Computed values

- MgIn5Sn2 (Pbam): DFT-r2SCAN dNN(Mg–Sn) 3.20 Å, dNN(In–In) 3.22 Å
- C12H20O4 (P21): r2SCAN+rVV10 energy offset between the first and second valence bands 0.18 eV
- Co2Ir (Pnma): DFT-r2SCAN μ0M 1.51 T, spin polarisation at the Fermi level -55 %
- K2PaNpTe4 (P2/m): r2SCAN+rVV10 magnetic moment at the Pa site 1.46 Bohr magnetons, magnetic moment at the Np site 3.92 Bohr magnetons
- Yb4Ni10Ga21 (C2/m): DFT-r2SCAN (remark: One compound that might be among its lowest competing phases, Yb2Ni5Ga5 (structure by analogy, space group Pm, with 36 atoms in its primitive cell), went uncalculated, so the energy above the hull may be too low) formation energy relative to the convex hull 20 meV/atom
- ErWC2 (Pnma): DFT-r2SCAN lightness (L*) 74, CIE a* 0.00, CIELAB b* 4, colour coordinate C* (CIELAB) 4
- Ba3ScSb2O9 (P-3m1): DFT-r2SCAN imaginary part of the interband dielectric function at 3 eV 0.71, imaginary part of the interband dielectric function at 5 eV 1.0
- La6Au2In (Immm): DFT-r2SCAN dNN(Au–Au) 2.93 Å, dNN(La–Au) 2.98 Å, dNN(La–In) 3.37 Å
- La4N3S (R-3m): DFT-r2SCAN imaginary part of the interband dielectric function at 0.5 eV 14, imaginary part of the interband dielectric function at 0.75 eV 21, imaginary part of the interband dielectric function at 1 eV 5.8, imaginary part of the interband dielectric function at 1.25 eV 1.8, imaginary part of the interband dielectric function at 1.5 eV 0.42, imaginary part of the interband dielectric function at 2 eV 0.23
- C12H12NaO12Yb (C2221): r2SCAN+rVV10 2p-projected electron count per C site in the occupied bands 2.4, centre of gravity of the occupied C 2p states with respect to the top of the valence band -4.95 eV, 2p-projected electron count per O site in the occupied bands 4.8, centre of gravity of the occupied O 2p states with respect to the top of the valence band -3.46 eV
- Ta5VIr2 (P-4m2): DFT-r2SCAN theoretical band gap with SOC 0.00 eV
- RhAgIn2 (P4/mmm): DFT-r2SCAN spectral extent of optical hyperbolicity 0.00 eV, mean interband ε″ (800–2500 nm) 34
- magnesium arsenate (I-4): DFT-r2SCAN energy offset between the first and second valence bands 0.00 eV
- Sb16Se21S3 (P-1): r2SCAN+rVV10 energy offset between the first and second valence bands 0.02 eV
- BiAsS3 (Pnma): r2SCAN+rVV10 shifted to the HSE06 gap refractive index in the long-wavelength limit 3.61, electronic dielectric constant 13.0, refractive index at 589 nm 4.48, Δn (long-wavelength limit) 0.444, optical birefringence at 589 nm 0.767, photon energy hν at the 1 per micron onset of direct absorption 1.64 eV
- CsAgP2O6 (P21/c): DFT-r2SCAN shear modulus G 13.2 GPa, elastic modulus 35.4 GPa, ν 0.34, D_calc 4.02 g cm⁻³, bulk modulus 35.3 GPa, universal elastic anisotropy index 1.5
- Sc3SiSe2 (Immm): DFT-r2SCAN reflectance at a wavelength of 450 nm 37 %, reflectance at a wavelength of 550 nm 37 %, reflectance at a wavelength of 633 nm 39 %, reflectance at a wavelength of 650 nm 39 %
- Bi4CdS7 (Cm): r2SCAN+rVV10 electron effective mass for density of states calculations 0.63 m_0, conduction-band effective DOS at room temperature 1.3e+19 per cm³, ΔE to next CB 0.19 eV, effective hole mass 0.63 m_0, density-of-states mass md* for holes 1.1 m_0, effective density of states in the valence band at room temperature 3e+19 per cm³
- SrSn4Se6 (P1): r2SCAN+rVV10 electron effective mass m* 0.39 m_0
- gaudefroyite (Ca4Mn3O3(BO3)3(CO3)): r2SCAN+U shifted to the HSE06 gap photon energy hν at the 1 per micron onset of direct absorption 3.56 eV, theoretical absorption onset relative to the band gap 0.22 eV, photon energy hν at the 10 per micron onset of direct absorption 4.04 eV, direct optical absorption coefficient α at λ = 589 nm 0.00 per μm, theoretical maximum power conversion efficiency of a 0.5 μm thick solar cell from direct absorption 1.0 %
- MgMnIr4Ga2 (P4/mmm): DFT-r2SCAN N_3d(EF) of Mn in states/(eV·Mn atom) 0.51, N_5d(EF) of Ir in states/(eV·Ir atom) 0.50, N_4s(EF) of Ga in states/(eV·Ga atom) 0.016, N_4p(EF) of Ga in states/(eV·Ga atom) 0.11
- Ba3ScSb3 (P21/c): r2SCAN+rVV10 shifted to the HSE06 gap refractive index in the long-wavelength limit 2.89, electronic dielectric constant 8.34, refractive index at 589 nm 3.43, Δn (long-wavelength limit) 0.126, optical birefringence at 589 nm 0.408, photon energy hν at the 1 per micron onset of direct absorption 1.64 eV
- NaCa3SbO6 (R-3c): DFT-r2SCAN atomic volume 13.0 Å^3/atom
- Pd2PtSb (P4/mmm): DFT-r2SCAN imaginary part of the interband dielectric function at 3 eV 14, imaginary part of the interband dielectric function at 5 eV 8.1